WZr3HfC5 (R3m, #160); PET-OMAD-S (machine-learned potential); shear modulus (VRH average): 166.6 GPa; Hill Young's modulus EH: 407.7 GPa; c11: 458.0 GPa; c12: 130.3 GPa; c13: 151.3 GPa; c33: 434.0 GPa
GaSe, 2D slab; SevenNet-l3i5 (machine-learned potential); average in-plane Young's modulus of the sheet: 47.52 N/m